r2SCAN+rVV10 run on K8OI3Br3 (No. 166) finished: mean Bader basin volume (K) = 22.5 Å³, mean Bader basin volume (O) = 23.9 Å³, mean Bader basin volume (I) = 59.6 Å³, mean Bader basin volume (Br) = 48.2 Å³
r2SCAN run on Sc3Zr3PdTe2 (No. 189) finished: permittivity at 633 nm (ε1) = -0.37, permittivity at 633 nm (ε2) = 16
r2SCAN shifted to the HSE06 gap run on LiRaYO3 (No. 63) finished: refractive index at long wavelengths = 1.91, electronic permittivity = 3.64, refractive index at 589 nm = 1.94, birefringence at long wavelengths = 0.046, birefringence at 589 nm = 0.050, Abbe number = 41
r2SCAN run on ZrCrGe (No. 189) finished: volume = 16.9 Å³ per atom
r2SCAN run on Ba2Ge (No. 62) finished: electron effective mass = 0.34 electron masses
r2SCAN+U+rVV10 run on hohmannite (Fe2O(SO4)2·8H2O) finished: electrons per atom (filled shells, Fe 3d) = 5.6, band centre from the valence band top (filled shells, Fe 3d) = -5.29 eV, electrons per atom (filled shells, H 1s) = 0.4, band centre from the valence band top (filled shells, H 1s) = -6.68 eV, electrons per atom (filled shells, S 3p) = 1.2, band centre from the valence band top (filled shells, S 3p) = -6.08 eV
HSE06 run on Sr2PtAmO6 (No. 14) finished: calculated least direct gap = 2.04 eV
r2SCAN run on AgCuHgGeS4 (I-4) finished: distance to the next valence band = 0.00 eV
r2SCAN run on Hf3NiCu2Al3 (P-62m) finished: bulk modulus = 148 GPa
r2SCAN run on PdCu2Sn4 (No. 166) finished: shear modulus = 31.6 GPa, Young's modulus = 84.6 GPa, Poisson ratio = 0.34, density = 8.24 g/cm³, hydrostatic bulk modulus = 86.7 GPa, universal anisotropy index = 0.32
r2SCAN run on Sr2Au4ZnSi3 (No. 115) finished: mean Bader basin volume (Sr) = 17.9 Å³, mean Bader basin volume (Au) = 25.1 Å³, mean Bader basin volume (Zn) = 14.5 Å³, mean Bader basin volume (Si) = 16.7 Å³
r2SCAN run on Ba2PtAu3In4 (No. 115) finished: density = 9.72 g/cm³
r2SCAN run on NaYTe4O10 (No. 133) finished: energy above hull = 0.0 meV/atom, cohesive energy = 4.36 eV/atom, density = 4.79 g/cm³, formation energy with spin-orbit coupling = -1.676 eV/atom
r2SCAN+U run on KNiFe(PO4)2 (No. 14) finished: mean Bader charge (K) = 0.90 e, mean Bader charge (Ni) = 1.41 e, mean Bader charge (Fe) = 2.00 e, mean Bader charge (P) = 3.88 e, mean Bader charge (O) = -1.51 e
r2SCAN run on KCaPdF6 (No. 74) finished: formation energy = -2.76 eV per atom
r2SCAN run on Mg3Ta2Al18 (Fd-3m) finished: shear modulus = 62.5 GPa, Young's modulus = 153 GPa, Poisson ratio = 0.23, density = 3.83 g/cm³, hydrostatic bulk modulus = 93.7 GPa, universal anisotropy index = 0.09
r2SCAN run on Zr6CoAl2 (No. 189) finished: mean Bader charge (Zr) = 0.85 e, mean Bader charge (Co) = -2.12 e, mean Bader charge (Al) = -1.49 e
r2SCAN run on Sc2ZrP (Cmcm) finished: shear modulus = 62.8 GPa, Young's modulus = 155 GPa, Poisson ratio = 0.23, density = 4.39 g/cm³, hydrostatic bulk modulus = 95.3 GPa, universal anisotropy index = 0.25
r2SCAN run on Ba2Zn2ClF7 (P21/m) finished: electrons per atom (filled shells, F 2p) = 5.8, band centre from the valence band top (filled shells, F 2p) = -2.40 eV
r2SCAN+U run on LiCrV(P2O7)2 (No. 1) finished: other spins edge below the valence band top = 0.87 eV, other spins edge above the conduction band bottom = 0.87 eV
r2SCAN run on Hf3O3N2 (Cm) finished: electron mass (along b) = 0.40 m_e, electron mass (at 28° from the normal to the ab plane) = 4.3 m_e, electron mass (at 28° from a) = 7.9 m_e
r2SCAN run on Sr4Nb2O9 (No. 1) finished: mean Bader charge (Sr) = 1.62 e, mean Bader charge (Nb) = 2.71 e, mean Bader charge (O) = -1.32 e
r2SCAN run on Li5ReO5 (No. 12) finished: mean Bader basin volume (Li) = 3.1 Å³, mean Bader basin volume (Re) = 10.2 Å³, mean Bader basin volume (O) = 15.4 Å³
r2SCAN run on RbLuF4 (No. 63) finished: field gradient Vzz (Rb) = 4.27 ×10²¹ V/m², field gradient's asymmetry (Rb) = 0.57, quadrupole coupling size (Rb) = 13.8 MHz, highest NQR line (Rb) = 7.25 MHz, field gradient Vzz (Lu) = -19.1 ×10²¹ V/m², field gradient's asymmetry (Lu) = 0.09
r2SCAN run on K2SbF6 (No. 136) finished: electron mass (in the ab plane) = 5.3 m_e, electron mass (along c) = 4.9 m_e
r2SCAN run on LiLaZn2Ge2 (No. 164) finished: nearest neighbours (Zn–Ge) = 2.52 Å, nearest neighbours (Li–Zn) = 2.73 Å, nearest neighbours (La–Ge) = 3.13 Å
r2SCAN+rVV10 shifted to the HSE06 gap run on LiCrP2S6 (C2/c) finished: onset of direct absorption at 1 per μm = 3.11 eV, calculated onset above band gap = 0.07 eV, onset of direct absorption at 10 per μm = 3.39 eV, direct absorption at 589 nm = 0.00 per μm, efficiency of an ideal solar cell 0.5 μm thick by direct absorption = 3.5 %
r2SCAN run on CaPdIn3 (No. 62) finished: mean Bader basin volume (Ca) = 15.6 Å³, mean Bader basin volume (Pd) = 22.9 Å³, mean Bader basin volume (In) = 26.6 Å³
r2SCAN run on ScNi4Zn (No. 216) finished: mean Bader charge (Sc) = 1.58 e, mean Bader charge (Ni) = -0.43 e, mean Bader charge (Zn) = 0.15 e
r2SCAN run on CuSbF7 (No. 74) finished: electron density of states mass = 9.0 m_e, effective density of conduction states at 300 K = 6.8e+20 per cm³, distance to the next conduction band of its spin = 2.19 eV, hole density of states mass = 17 m_e, effective density of valence states at 300 K = 1.7e+21 per cm³, distance to the next valence band of its spin = 0.63 eV
HSE06 run on Cs4SBrF (P21/m) finished: calculated band gap = 2.72 eV
r2SCAN run on Ca2In3Si2 (No. 12) finished: electrons per atom (filled shells, In 5s) = 1.3, band centre from the Fermi level (filled shells, In 5s) = -5.14 eV, electrons per atom (filled shells, In 5p) = 2.1, band centre from the Fermi level (filled shells, In 5p) = -3.19 eV, electrons per atom (filled shells, Si 3p) = 3.3, band centre from the Fermi level (filled shells, Si 3p) = -2.92 eV